Calculated properties

DFT-PBEsol run on orthorhombic VCo (space group Cmmm, No. 65) finished: formation energy per atom = -0.16 eV/atom
SCAN run on Sr2LaFeO6 (space group Fm-3m) (remark: not the ground state) finished: formation energy per atom = -2.68 eV/atom
rVV10 run on trigonal WNb₃SSe₇ (space group P3m1, No. 156) finished: formation energy per atom = -0.75 eV/atom
DFT-PBEsol run on hexagonal SrNiP (space group P6̄m2, No. 187) finished: formation energy per atom = -0.90 eV/atom
BEEF-vdW run on Hf4S2Se5Te (space group P3m1) finished: formation energy per atom = -1.33 eV/atom
RPA@r2SCAN run on orthorhombic SO₂ (space group Ama2, No. 40) (remark: doubtful: it includes the strain energy of another functional's geometry) finished: formation energy per atom = -0.92 eV/atom
r2SCAN+SOC run on trigonal RbNaPtF₆ (space group P312, No. 149) finished: formation energy per atom = -2.34 eV/atom
DFT (LDA) run on tetragonal Hf₂Sn (space group I4/mcm, No. 140) finished: formation energy per atom = -0.36 eV/atom
DFT-r2SCAN run on orthorhombic SrYAgS₃ (space group Cmcm, No. 63) finished: formation energy per atom = -1.88 eV/atom
DFT-HSE06 run on tetragonal Ti₄MoPd (space group P4/mmm, No. 123) (remark: doubtful: it includes the strain energy of another functional's geometry) finished: formation energy per atom = -0.22 eV/atom
SCAN run on trigonal ordered Ga₀.₅Al₁.₅NAs (space group P3m1, No. 156) finished: formation energy per atom = -0.49 eV/atom
RPA@PBEsol run on L12 NiAu₃ (remark: doubtful: it includes the strain energy of another functional's geometry) finished: formation energy per atom = 0.08 eV/atom
DFT-r2SCAN run on rhombohedral Y₂VIr₃ (space group R3̄m, No. 166) finished: formation energy per atom = -0.89 eV/atom
DFT-HSE06 run on tetragonal Y₃ZrSn₂ (space group P4̄m2, No. 115) (remark: doubtful: it includes the strain energy of another functional's geometry) finished: formation energy per atom = -0.68 eV/atom
PET-OMat-S+D3(BJ) (machine-learned potential) run on KCd2AlS4 (space group I-42m) finished: formation energy per atom = -1.00 eV/atom
vdW-DF-cx run on trigonal NaSi (space group P3m1, No. 156) finished: formation energy per atom = 0.02 eV/atom
DFT (LDA) run on RbBe4As3 (space group P4/mmm) (remark: doubtful: it includes the strain energy of another functional's geometry) finished: formation energy per atom = -0.26 eV/atom
DFT (LDA) run on AuGaS2 (space group Cc) finished: formation energy per atom = -0.47 eV/atom
DFT-PBEsol run on triclinic CsRbHOCl (space group P1, No. 1) finished: formation energy per atom = -1.59 eV/atom
BEEF-vdW run on monoclinic Ca₆S₅Se (space group C2/m, No. 12) finished: formation energy per atom = -2.24 eV/atom
optB86b-vdW run on Co3NiGeSi3 (space group R3) (remark: doubtful: it includes the strain energy of another functional's geometry) finished: formation energy per atom = -0.46 eV/atom
DFT-r2SCAN run on tetragonal ordered Mg₀.₅Cd₀.₅SnP₂ (space group I4̄, No. 82) finished: formation energy per atom = -0.30 eV/atom
AM05 run on monoclinic W₇Ru (space group C2/m, No. 12) (remark: doubtful: it includes the strain energy of another functional's geometry) finished: formation energy per atom = 0.10 eV/atom
r2SCAN+rVV10 run on Mg4S2SeTe (space group I-42m) finished: formation energy per atom = -1.44 eV/atom
DFT-PBEsol run on tetragonal BeZn₄S₅ (space group I4̄m2, No. 119) finished: formation energy per atom = -0.87 eV/atom
AM05 run on BaPdGe2 (space group R-3m) finished: formation energy per atom = -0.66 eV/atom
DFT-r2SCAN run on monoclinic Rb₂CaCd₂Te₄ (space group C2/m, No. 12) finished: formation energy per atom = -1.15 eV/atom
RPA@r2SCAN run on trigonal LaAgCdAs₂ (space group P3m1, No. 156) finished: formation energy per atom = -0.74 eV/atom
AM05 run on cubic ordered Al₀.₂₅In₀.₇₅Se (space group Pm3̄m, No. 221) finished: formation energy per atom = -0.37 eV/atom
DFT-PBEsol run on orthorhombic NbTa₂MoB₄ (space group Amm2, No. 38) finished: formation energy per atom = -0.79 eV/atom
optB88-vdW run on tetragonal ordered Hf₀.₅Zr₀.₅Ag (space group P4mm, No. 99) finished: formation energy per atom = -0.14 eV/atom
DFT-PBEsol run on tetragonal Ti₂Ru₃Al (space group P4/mmm, No. 123) finished: formation energy per atom = -0.76 eV/atom